Simulation summary

Within r2SCAN, ScAuGa2 (space group P4/mmm) is found to have a per-atom electron population of the occupied Sc(3d) states of 2.0, a scandium 3d band centre (filled states only, Fermi level at zero) of -2.13 eV, a per-atom electron population of the occupied Au(5d) states of 9.5, a gold 5d band centre (filled states only, Fermi level at zero) of -5.13 eV, a per-atom electron population of the occupied Ga(4s) states of 1.2 and a gallium 4s band centre (filled states only, Fermi level at zero) of -6.27 eV.
Within r2SCAN, YMgRhIn3 (space group Pmma) is found to have a reflectance at 450 nm of 56 %, a reflectance at 550 nm of 62 %, a reflectance at 633 nm of 60 % and a reflectance at 650 nm of 59 %.
copper(II) iodate (Cu(IO3)2) (space group P21) was studied in HSE06, where its theoretical minimum direct energy gap equals 3.73 eV and its bandgap calculated with spin–orbit coupling (SOC) equals 3.70 eV.
RbH2I3O9 (space group P1) was studied in r2SCAN, where its per-atom electron population of the occupied O(2p) states equals 4.9 and its centre of gravity of the occupied O 2p states with respect to the top of the valence band equals -2.28 eV.
Within r2SCAN, Nb5Mn4Fe (space group P4/mmm) is found to have a CIELAB lightness L* of 83, an a* (CIELAB colour) of 0.00, a b* of 1 and a CIELAB chroma C* of 2.
Within r2SCAN, TiFe3 (space group Fm-3m) is found to have a CIELAB lightness L* of 78, an a* (CIELAB colour) of -2, a b* of -2 and a CIELAB chroma C* of 2.
Li4Dy3BiS8 (space group R-3m) was studied in r2SCAN, where its mean Bader atomic volume of lithium equals 4.0 Å3, its mean Bader atomic volume of dysprosium equals 15.4 Å3, its mean Bader atomic volume of bismuth equals 20.5 Å3 and its mean Bader atomic volume of sulfur equals 31.0 Å3.
Cs2NiH4 (space group I4/mmm) was studied in HSE06, where its theoretical bandgap equals 2.73 eV.
Within r2SCAN, Y2AgIn (space group P4/mmm) is found to have a per-atom electron population of the occupied Y(4d) states of 2.1, an yttrium 4d band centre (filled states only, Fermi level at zero) of -1.97 eV, a per-atom electron population of the occupied Ag(4d) states of 9.7, a silver 4d band centre (filled states only, Fermi level at zero) of -5.22 eV, a per-atom electron population of the occupied In(5s) states of 1.2 and an indium 5s band centre (filled states only, Fermi level at zero) of -5.78 eV.
BaNiIrAs2 (space group I-4m2) was studied in r2SCAN, where its 11 component of the elastic stiffness tensor in Voigt notation equals 137 GPa, its 12 component of the elastic stiffness tensor in Voigt notation equals 38.0 GPa, its 13 component of the elastic stiffness tensor in Voigt notation equals 63.3 GPa, its 33 component of the elastic stiffness tensor in Voigt notation equals 105 GPa, its 44 component of the elastic stiffness tensor in Voigt notation equals 38.6 GPa and its 66 component of the elastic stiffness tensor in Voigt notation equals 36.5 GPa.
Within r2SCAN, SrNi6Si4 (space group P-6m2) is found to have a plasma frequency of 3.34 eV, a r.m.s. Fermi speed of 3.43 ×10⁵ m/s, an interconnect figure of merit ρλ of 16.3 ×10⁻¹⁶ Ω m², a lowest plasma frequency ω_p of 2.65 eV, a maximum plasma frequency of 4.41 eV and a best-axis ρλ of 9.88 ×10⁻¹⁶ Ω m².
Co5Si (space group C2/m) was studied in r2SCAN, where its shear modulus G equals 102 GPa, its E-modulus equals 264 GPa, its Poisson ratio equals 0.29, its density equals 8.27 g/cm3, its incompressibility K equals 214 GPa and its elastic anisotropy index Aᵁ equals 1.6.